DFT results

According to GGA-PBE, the (11-20) surface of SrAu2 (P6/mmm) (9.6 Å film) has a density of states within about 0.2 eV of the Fermi energy of 0.322 states/eV per atom.

According to GGA-PBEsol, the (010) surface of TiMoSi2 (P-6m2) (7.3 Å film) has a surface formation energy of 2.3 J/m2.

According to GGA-PBEsol, a (100) slab of Ag$_3$Sb (Pmmn, No. 59) (slab thickness = 4.8 Å) has a surface formation energy of 0.7 J/m2.

According to DFT-LDA, the (100) surface of In3PAs2 (C2) (12.6 Å film) has an average nearest-neighbour interatomic distance of 2.543 Å, a geometric slab thickness excluding atomic radii of 11.19 Å and a shortest interatomic distance of 2.493 Å.

At the DFT-LDA level, the (11-20) surface of CdHgTe2 (P3m1) (9.2 Å film) (remark: doubtful: it includes the strain energy of another functional's geometry) shows a surface formation energy of 0.3 J/m2.

According to rSCAN, a two-dimensional (2D) nanosheet of indium(II) selenide (R3m, No. 160) (1L) has an ionization potential of 6.3 eV.

According to r2SCAN+D3(BJ), cadmium incorporated on the aluminum sublattice (site 2 of 3) in Ga$_5$Al$_3$Se$_8$ (P3m1, No. 156) (1 in every 12 substituted) has a unit cell dimension a of 3.767 Å, a unit cell dimension c of 32.20 Å, an average bond length at the dopant site (4 nearest neighbors) of 2.599 Å and a ΔV/V (per-atom volumes) of 0.327 %.

At the DFT-LDA level, a neutral Te-on-Ti antisite (12-fold site) in Ti5Te4 (I4/m) (27-atom cell) shows a density of states within about 0.4 eV of the Fermi energy of 0.898 states/eV per atom.